With r²SCAN, we obtain for gamma-NOTa (remark: doubtful) a hole mass (harmonic mean over directions) of 1.144 m_e.
Calculations on Bi8K2Se13 (P-1) with HSE06 yield a lattice constant a of 4.178 Å, a lattice constant b of 12.30 Å and a lattice constant c of 13.92 Å.
With AM05, we obtain for CrMoO8Sr4 (Cmmm) a magnetic moment of 0.14 μB per atom.
Calculations on Bi substituting for Si in Mg2SiTe4 (I-42m) (1 in 8) with optB88-vdW yield a net spin moment of the cell of 0.996 μB and a largest spin moment on one atom of 0.173 μB.